formula  symmetry  system  functional  remark  result
NbNi₂Si₂(100) surface  I4/mmm, tetragonal  t_film = 7.2 Å  GGA-PBEsol  -  D(E) averaged from about 0.2 eV below to about 0.2 eV above E_F 0.807 states/eV per atom
Sc₄FeRh₃(100) surface  I4/mmm, tetragonal  t_film = 8.9 Å  HSE  -  D(E) averaged from about 0.2 eV below to about 0.2 eV above E_F 0.455 states/eV per atom; degree of spin polarisation around E_F -7.65 %; largest atomic spin magnetic moment 2.738 μB
Pd2AsTe  P-6m2  (11-20) surface, 7.9 Å film  WC  -  D(E) averaged from about 0.2 eV below to about 0.2 eV above E_F 0.492 states/eV per atom
CoNi₃(100) surface  Imm2, orthorhombic  t_film = 7.3 Å  HSE  doubtful: the run may have ended in a false, metastable or unconverged electronic or spin state  D(E) averaged from about 0.2 eV below to about 0.2 eV above E_F 0.183 states/eV per atom; degree of spin polarisation around E_F 39.95 %; largest atomic spin magnetic moment 2.308 μB